DFT results

HSE06 ΔSCF on r2SCAN+rVV10 geometries run on α-cristobalite SiO2(101) surface with 4.9 single silanol groups per nm², Hf atom (in C12H14Hf; bonded to 10 C, and to O of the surface) of the adsorbed product of the step O-Hf(MeCp)2(OMe)* + H → O-Hf(MeCp)2* + MeOH (earlier: Hf(MeCp)2Me(OMe) binds at O-H and loses Me as CH4), coverage 0.61 per nm² (remark: its lab check passed, but had no case like this; its calibration, in a metal, may not carry over; the product may have lower forms; about the mean of a spin-split line; less sure for a transition metal in a compound) finished: E_B(Hf 4f7/2) (adsorbate-free surface E_vac = 0, calibrated to one experimental line) = 20.57 eV
r2SCAN ΔSCF on r2SCAN+rVV10 geometries run on HfO2(-111) (monoclinic, clean surface), surface Hf atom (bonded to 7 O, and to F of the adsorbate; 1.5 Å below the adsorbate-free surface's top heavy atom) beside reacted F2 (split into 2 × F (on Hf)), coverage 0.76 per nm² (remark: its lab check passed, but had no case like this; its calibration, in a metal, may not carry over; other products may be lower; less sure for a transition metal in a compound) finished: E_B(Hf 4f7/2) (adsorbate-free surface E_vac = 0, calibrated to one experimental line) = 21.20 eV